DFT results

formula & symmetry & case & functional & density of states within about 0.4 eV of the Fermi level [states/eV per atom] \\
\hline
tetragonal Sr$_4$SbP$_2$ & I$\bar{4}$2d & In$_{\mathrm{Sb}}$, 1/4 substitution & DFT-PBEsol & 0.377 \\
trigonal ZrRh$_3$Zn$_2$ & P$\bar{3}$m1 & - & DFT-HSE06 & 0.279 \\